{"formula": "Ga3AlO6", "sg": "Cm", "case": "Sn substituting for Ga (site 3 of 3), 1 in 9", "xc": "r2SCAN", "remark": "doubtful", "net spin moment of the cell [μB]": 0.466, "largest spin moment on one atom [μB]": 0.058}